First-principles data

compound  space group  case  functional  remark  result
zinc-blende GaP  F-43m  Ru on Ga's site, in its lowest form at each charge  r2SCAN  not checked against measurements  V_rel (q = 0) -4.1 Å3; (dE_f/dε_∥)_min over orientations, (001) biaxial strain, tension positive, q = 0 -10 meV/%; max. slope of formation energy vs. (001) biaxial tensile strain across orientational variants of the defect, charge 0 44 meV/%; strain sensitivity of the defect formation energy under [110] uniaxial tensile stress, signed minimum over orientations (q = 0) -38 meV/%; maximum ∂E_form/∂ε over orientations, uniaxial tension along [110] with lateral relaxation, charge state 0 28 meV/%
CH₃N(CH₂)CH₂* → CH₃N(CH)CH₂* + H* reaction on Ni₂Al₃(101̄1)  -  -  non-spin-polarized r2SCAN+rVV10//rev-vdW-DF2  the same calculation in rev-vdW-DF2 missed its lab check; these minima needn't be the lowest  activation barrier of the forward step, referenced to the local minimum just before the saddle point 0.387 eV; transition-state energy relative to the local minimum just after it on the reaction path 0.209 eV
4H-SiC(0001), with one OH on each top Si atom  -  reaction O-H* + InMe3 → O-InMe2* + CH4 (first ligand exchange), 0.98 nm² cell  rev-vdW-DF2//r2SCAN+rVV10  r2SCAN+rVV10 missed its lab check on barriers; on the hexagonally stacked one of this polytype's two terraces  reaction barrier with respect to the adsorbed initial state 0.56 eV; transition-state energy relative to the separated reactants 0.01 eV; backward activation energy from the adsorbed product complex 1.72 eV; overall activation energy (maximum energy increase from any state to any later state, including desorption) 0.56 eV
non-crystalline MgSiO₃  -  one He atom, at one cell's lowest site, centred 2.52 Å from the nearest atom of the undisturbed glass, closest contact He to Mg 2.49 Å  rev-vdW-DF2 on r2SCAN+rVV10 geometries  not checked against measurements; a learned potential made the glass; bonds of the glass change  energy of solution from the gas phase (negative if energetically favourable) 0.04 eV
clean Ge(100)-p(2×2) surface with asymmetric dimers  -  Cl atom (bonded to Zr; one of 3 alike) of intact adsorbed ZrCl4, coverage 0.78 per nm²  PBEsol ΔSCF on r2SCAN+rVV10 geometries  not checked against measurements  Cl 2p3/2 binding energy minus that of Cl bonded to Zr in gaseous ZrCl₄ -2.79 eV
monoclinic hafnium oxide  P2₁/c  Sr atom occupying a Hf lattice site, charge -1, spin 1/2, about C1 symmetry, nucleus: Hf with 7 O at 2.02 to 2.43 Å, 2.02 Å from the atom with the most spin  DD-PBE0 on HSE06 geometries  this charge is never the stable one; the isotropic part lacks core polarization  Hf-177 isotropic HFCC -23.5 MHz; axial part (A∥ − A_iso)/2 of the ¹⁷⁷Hf hyperfine tensor -0.88 MHz
amorphous In-Ga-Zn oxide (In:Ga:Zn = 2:3:1)  -  Ga atom (neighbours O at 1.85, 1.93, 1.96, 1.98 and 2.12 Å; nearest metal Ga at 3.09 Å), defect-free, quenched sample 8  r2SCAN  not checked against measurements; a learned potential made the glass  initial-state Ga 1s core-level binding energy shift relative to the Ga average in the defect-free film 0.26 eV
reaction Rh(acac)(cod)* → Rh(CH3C(O)CHC(CH2)O)(cod)* + H* on Rh(111) precovered with 5.7 CO per nm²  -  1.57 nm² cell, acac: acetylacetonate, cod: 1,5-cyclooctadiene  harmonic transition-state theory on r2SCAN+rVV10//rev-vdW-DF2  the same calculation in rev-vdW-DF2 missed its lab check on clean surfaces' barriers; any barrier to entering the layer is left out; the slab's lower magnetic state isn't used; may be too fast, as any rise to the separated fragments isn't counted  log10 of the reactive sticking probability at 300 °C, assuming no blocking by the layer 0.0